First-principles data

crystal, symmetry, case, functional, ΔE_f [eV]
Ga4GeSb2Te, I-42m, "neutral Ga vacancy, Ga-rich", r²SCAN+rVV10, 2.21
monoclinic TaSr2N3, "C2/c, No. 15", "neutral N vacancy defect (Vac_N), N-rich", DFT (r2SCAN), 3.75
orthorhombic Hf4SrN6, "Cmcm, No. 63", "neutral N vacancy defect (Vac_N), N-rich", DFT (r2SCAN), 2.02
cubic Pb2Rb2Se3, "I2_13, No. 199", "neutral Se vacancy defect (Vac_Se), Se-rich", r²SCAN+rVV10, 2.56
triclinic Ni3Fe4P6O24, "P-1, No. 2", "neutral O vacancy defect (Vac_O), O-rich", r²SCAN+U, 3.86
rhombohedral Zr5CN4, "R-3m, No. 166", "neutral N vacancy defect (Vac_N), N-rich", DFT (r2SCAN), 3.51
tetragonal GaPd2LaSi, "P4/nmm, No. 129", "neutral Pd vacancy defect (Vac_Pd), Pd-rich", DFT (r2SCAN), 2.11
Ba2CaPd3O6, Fmmm, "neutral O vacancy, O-rich", DFT (r2SCAN), 3.11
trigonal GaSiSe3, "P-31m, No. 162", "neutral Se vacancy defect (Vac_Se), Se-rich", r²SCAN+rVV10, 2.01
orthorhombic Y3TlTe2, "Immm, No. 71", "neutral Te vacancy defect (Vac_Te), Te-rich", r²SCAN+rVV10, 4.44
rhombohedral YCe6O12, "R-3, No. 148", "neutral Ce vacancy defect (Vac_Ce), Ce-rich", DFT (r2SCAN), 7.92
orthorhombic barium digermanate, "Cmce, No. 64", "neutral O vacancy defect (Vac_O), O-rich", DFT (r2SCAN), 3.15
monoclinic HgAg2GeSeS3, "Pc, No. 7", "neutral S vacancy defect (Vac_S), S-rich", r²SCAN+rVV10, 1.40
orthorhombic Sn7Ti3O20, "Cmmm, No. 65", "neutral O vacancy defect (Vac_O), O-rich", DFT (r2SCAN), 4.26
orthorhombic MnLi2GeO4, "Pmn2_1, No. 31", "neutral O vacancy defect (Vac_O), O-rich", r²SCAN+U, 4.49
calcite-type vanadium(III) borate, -, "neutral vanadium vacancy defect (Va_V), V-rich", r²SCAN+U, 7.05